Task: estimate the PBEsol result for Sc3Pb2 [R-3m] (remark: without LO-TO splitting).
Answer: highest zone-center phonon frequency 262 cm-1

Q: What does HSE06 give for CsTlInNbTe4 [I222]?
A: The computed band gap is 1.79 eV.